NbWMo2 [Fm-3m]
functional: PET-MAD-S 1.6 (machine-learned potential)
bulk modulus: 182 GPa

TaNb2WGe4 [#160]
functional: PET-OMAD-S (machine-learned potential)
bulk modulus: 145 GPa

NiCd3 [#221], on the lattice of PdCd3
functional: PET-OMat-S (machine-learned potential)
bulk modulus: 59 GPa

L10 iron palladium
functional: PBEsol
bulk modulus: 197 GPa